Calculated properties

Compound	Space group	Case	Functional	Remark	Result
Mg2Cd2HgS5	R3m	(11-20) surface, 4.1 Å film	PET-MAD-S 1.6 (machine-learned potential)	-	γ_surf 0.41 J/m^2
ordered BeTe0.5Se0.5	P-4m2, no. 115	-	GLLB-SC	-	directional harmonic mean hole mass ⟨1/mh*⟩⁻¹ 0.328 mₑ
ordered Hf0.5Zr0.5H2	Imma, no. 74	-	r2SCAN+rVV10	-	mean density of states in a window of roughly ±0.4 eV centred on EF 0.196 states/eV per atom
HfTaSe4	-	bismuth incorporated on the selenium sublattice (next to 2 Hf and 1 Ta) in a sheet, dopant: Bi, 4.17%	LDA	-	mean density of states in a window of roughly ±0.4 eV centred on EF 0.363 states/eV per atom
potassium nitrate	R3m, no. 160	(11-20) surface plane, 5.5 Å thick film	SevenNet-0 (machine-learned potential)	-	γ_surf 0.22 J/m^2
Pd5PtGe3	Amm2, no. 38	(010) surface plane, 5.8 Å thick film	PBEsol	-	mean density of states in a window of roughly ±0.2 eV centred on EF 0.322 states/eV per atom
PtGa	-	(110) slab, ~10 Å thick, outermost Ga replaced by Ge	PBE	-	mean density of states in a window of roughly ±0.2 eV centred on EF 0.390 states/eV per atom
HfSnS4	P-3m1, no. 164	neutral vacancy on the hafnium sublattice, supercell size: 24 atoms	PBEsol	doubtful: the moment doesn't fit the electron count, so bands are partly filled on this k-mesh	total magnetic moment per cell 1.441 μB; maximum site-projected spin moment 0.263 μB
ZnSnPAs	R3m	(11-20) surface, 8.3 Å film	PBE	-	ionization energy 4.90 eV
TiPd2PtSi3Ge	Pm	-	PBEsol	doubtful: the cell and its end members may not have kept one structure	energy relative to the composition-weighted average of TiPt3Si3Ge and TiPd3Si3Ge in their Pm forms 18.40 meV/atom
W2ReS6	Cm	-	optB88-vdW	-	mean density of states in a window of roughly ±0.2 eV centred on EF 0.537 states/eV per atom
TaFeP	Pnma, no. 62	(010) surface plane, 3.5 Å thick film	MACE-MPA-0 (machine-learned potential)	-	γ_surf 2.36 J/m^2